{"compound": "hexagonal K5AuAsP", "space_group": "P6_3mc", "method": "MS2", "remark": "doubtful: it includes the strain energy of another functional's geometry", "E_f [eV per atom]": -0.41}
{"compound": "GaTe", "system": "2D slab", "method": "GGA-PBE", "E_f [eV per atom]": -0.36}
{"compound": "TiWCN", "space_group": "P3m1", "method": "MACE-MPA-0 (machine-learned potential)", "E_f [eV per atom]": -0.62}
{"compound": "orthorhombic ScTaGe4", "space_group": "F222", "method": "GGA-PBEsol", "E_f [eV per atom]": -0.44}
{"compound": "orthorhombic GeSiO4", "space_group": "Pmn2_1", "method": "SevenNet-l3i5+D3(BJ) (machine-learned potential)", "E_f [eV per atom]": -2.20}
{"compound": "monoclinic Hf2TiS6", "space_group": "C2/m", "method": "PBE+D3(BJ)", "E_f [eV per atom]": -1.59}
{"compound": "tetragonal Ba2Pd4Bi3As", "space_group": "I4mm", "method": "r²SCAN", "E_f [eV per atom]": -0.62}
{"compound": "trigonal GaAl2P3", "space_group": "P3m1", "method": "MS2", "remark": "doubtful: it includes the strain energy of another functional's geometry", "E_f [eV per atom]": -0.65}